a-HfO2 with an OH site density of 6.7 sites/nm², reaction O-H* + Hf(NMe2)4 → O-Hf(NMe2)3* + HNMe2 (Hf(NMe2)4 = tetrakis(dimethylamido)hafnium) at a full inhibitor layer of (3-aminopropyl)triethoxysilane (bound by APTES + H* → SiC7H18NO2* + C2H6O; 1.7 per nm²), less one molecule per cell,, 1.19 nm² of surface per supercell
functional: optB88-vdW//r2SCAN+rVV10
remark: not checked against measurements; one patch of a glass that a learned potential made; the reference layer relaxed to a lower form
TS energy relative to separated reactants: -1.30 eV
activation energy from the adsorbed state: 0.33 eV
ΔE_TS = E_TS(with inhibitor) − E_TS(without inhibitor), best site on each surface: 0.72 eV
reaction energy to the adsorbed products, relative to the separated reactants: -2.22 eV
reaction energy from the separated reactants to the separated products: -1.61 eV

methylated amorphous SiO2 (a model of SiOCH), with 2.8 Si-CH3 and 1.4 OH per nm², carrying the product of O-H* + CoCp2 → O-Co(C5H5)* + CpH, reaction Co(C5H5)* + H2 → CoH(C5H5)* + H* (with that H on an atom that held the fragment), 1.45 nm² supercell, gas pressure 10 Pa
functional: transition-state theory on rev-vdW-DF2//r2SCAN+rVV10
remark: not checked against measurements; a spin crossing wasn't calculated; one patch of a glass that a learned potential made; the precursor's own reaction is doubtful; the product can fall back, so it assumes a further step that takes 1 s; the slab may have a lower form; with estimated vibrations
base-10 logarithm of the per-site net rate in s⁻¹ at 150 °C, assuming no competing reactions: -11.1
base-10 logarithm of the per-site net rate in s⁻¹ at 250 °C, assuming no competing reactions: -11.2
base-10 logarithm of the per-site net rate in s⁻¹ at 350 °C, assuming no competing reactions: -11.3
base-10 logarithm of the per-site net rate in s⁻¹ at 450 °C, assuming no competing reactions: -11.4

clean TiN(100), reaction LaCp3 → C15H14La* + H* (by C-H scission, on the surface's metal atoms; LaCp3 = tris(cyclopentadienyl)lanthanum) at a full inhibitor layer of butanethiol (bound by BuSH → C4H9S* + ½ H2; 5.6 per nm²), 1.78 nm² supercell, gas pressure 10 Pa
functional: transition-state theory on optB88-vdW//r2SCAN+rVV10
remark: not checked against measurements; from a constrained structure, not a true saddle; other bonds change too; the inhibitors move aside, over an unknown barrier; the reference layer relaxed to a lower form; with estimated vibrations
base-10 logarithm of the unimolecular rate constant from the adsorbed state in s⁻¹ at 250 °C: -52.0